WTeMo2O12 in Cm; LAK (remark: doubtful: it includes the strain energy of another functional's geometry); enthalpy of mixing ΔH_mix from the Cmm2 end members WMoO6 and TeMoO6 1.643 meV/atom